First-principles data

1. Ba₂HfS₄ in P2₁/m, As_S (site 1 of 3), 1 of 16 replaced: PBEsol net spin magnetisation per cell 1 μ_B, largest single-site spin moment (m_max) 0.393 μ_B